When tetragonal PbS₂ (lead(IV) sulfide) [No. 140] is calculated with LC-ωPBE, the mean atomic volume is 23.1 Å^3/atom. We ran DFT-PBEsol on Cs2Na2Cd2Te3Se [C2] and found that its E_form is -0.84 eV atom⁻¹.